DFT results

Si on Al's site in Al4SiO8 (C2/m) (site 4i at 0.46 0 0.28, in the growth that favours it most) was studied in r²SCAN with HSE06 band edges, where its formation energy with Fermi level in mid gap equals -0.09 eV.